Calculated properties

Task: estimate the r2SCAN+SOC result for scandium replacing hafnium (Sc_Hf) in Hf2Mn3Ga [R-3m] (1 in 8).
Answer: energy of substitution 0.24 eV

Q: What does r²SCAN give for copper replacing magnesium (Cu_Mg) (11-fold site) in β′-Mg9Si5 (1 in 18)?
A: The energy of substitution is 0.97 eV.

Q: What does r2SCAN+SOC give for a substitutional titanium atom (Ti_Zr) in fcc zirconium (1 in 27)?
A: The energy of substitution is 0.26 eV.

Task: estimate the HSE result for arsenic replacing selenium (As_Se) in AgAlGeSe4 [I-4] (1 in 20).
Answer: energy of substitution 1.68 eV

Task: estimate the HSE result for silver replacing nickel (Ag_Ni) (site 3 of 3) in Ca2IrNi4Sb3 [C222] (1 in 12) (remark: doubtful: it includes the strain energy of another functional's geometry).
Answer: energy of substitution 0.68 eV

Q: What does r2SCAN+D3(BJ) give for tantalum replacing zirconium (Ta_Zr) (site 1 of 2) in Hf3Zr2Se6Te4 [P3m1] (1 in 6)?
A: The energy of substitution is 2.27 eV.

Task: estimate the r2SCAN+rVV10 result for Ga substituting for Si (site 2 of 5) in GeSi5 [P-6m2] (1 in 40) (remark: doubtful: it includes the strain energy of another functional's geometry).
Answer: energy of substitution 0.31 eV

Q: What does HSE give for cadmium replacing indium (Cd_In) (next to 2 In and 8 Sb) in In6AsSb5 [P4mm] (1 in 12)?
A: The energy of substitution is 0.20 eV.

Task: estimate the r²SCAN result for Mo substituting for Co in Heusler TiCo2Al [Fm-3m] (1 in 16) (remark: doubtful).
Answer: energy of substitution 1.73 eV

Q: What does HSE give for strontium replacing barium (Sr_Ba) (site 1 of 2) in Ba3Hf2InO9 [P-3m1] (1 in 6) (remark: doubtful: it includes the strain energy of another functional's geometry)?
A: The energy of substitution is 0.24 eV.

Q: What does r2SCAN+SOC give for tin replacing aluminum (Sn_Al) in ZrNb2Al [P4/mmm] (1 in 8)?
A: The energy of substitution is -0.12 eV.

Q: What does GGA-PBEsol give for oxygen replacing nitrogen (O_N) (site 2 of 4) in Hf2Ti3CN4 [I4mm] (1 in 20)?
A: The energy of substitution is -1.35 eV.

Q: What does HSE give for phosphorus replacing oxygen (P_O) (site 1 of 5) in Ba2TiSnO6 [Pmm2] (1 in 24)?
A: The energy of substitution is 7.43 eV.

Q: What does r²SCAN give for silver replacing palladium (Ag_Pd) in BaPd2Cu3 [P6/mmm] (1 in 12)?
A: The energy of substitution is 0.59 eV.

Task: estimate the GGA-PBEsol result for Cl substituting for N in CuBC4N4 [P-43m] (1 in 16).
Answer: energy of substitution 2.93 eV

Q: What does MACE-MPA-0 (machine-learned potential) give for Br substituting for O (site 1 of 5) in CaGe2O5 [P-1] (1 in 20) (remark: doubtful)?
A: The energy of substitution is 3.94 eV.

Q: What does HSE give for zinc replacing aluminum (Zn_Al) in WAl12 [Im-3] (1 in 24)?
A: The energy of substitution is 0.44 eV.

Q: What does GGA-PBEsol give for silicon replacing aluminum (Si_Al) (3-fold site) in Ga2AlN2As [P3m1] (1 in 6)?
A: The energy of substitution is 2.57 eV.

Q: What does PET-OMat-S (machine-learned potential) give for molybdenum replacing zirconium (Mo_Zr) (site 1 of 2) in ScHfZr6 [P-6m2] (1 in 18)?
A: The energy of substitution is 1.06 eV.

Q: What does rev-vdW-DF2 give for Bi substituting for Pt in TiPtTe4 [P-3m1] (1 in 4) (remark: doubtful: it includes the strain energy of another functional's geometry)?
A: The energy of substitution is 1.69 eV.

Task: estimate the DFT-LDA result for germanium replacing phosphorus (Ge_P) (next to 1 Ga and 3 In) in In5Ga2P2As5 [Cm] (1 in 6) (remark: doubtful: it includes the strain energy of another functional's geometry).
Answer: energy of substitution 1.37 eV

Task: estimate the PET-OMat-S (machine-learned potential) result for beryllium replacing tin (Be_Sn) in manganese distannide [I4/mcm] (1 in 16).
Answer: energy of substitution 1.30 eV

Q: What does TM give for a substitutional nickel atom (Ni_In) in body-centered tetragonal indium metal (1 in 32) (remark: doubtful: it includes the strain energy of another functional's geometry)?
A: The energy of substitution is 0.75 eV.

Q: What does PET-OMat-S (machine-learned potential) give for Sb substituting for Te (site 2 of 4) in a sheet of TaMoTe4 (1 in 24)?
A: The energy of substitution is 0.93 eV.